Simulation summary

Task: estimate the r2SCAN+rVV10 result for germanium-doped wurtzite ZnO (2.08% of the cation sites) with 2.08% compensating cation vacancies (fully relaxed Zn₄₆GeO₄₈ supercell, one special quasi-random structure).
Answer: mean Born effective charge of Zn, ⊥ c 2.08 e, mean Z*_33 of Zn (3 ∥ c) 2.13 e, mean Born effective charge of Ge, ⊥ c 3.16 e, mean Z*_33 of Ge (3 ∥ c) 3.47 e, mean Born effective charge of O, ⊥ c -2.06 e and mean Z*_33 of O (3 ∥ c) -2.11 e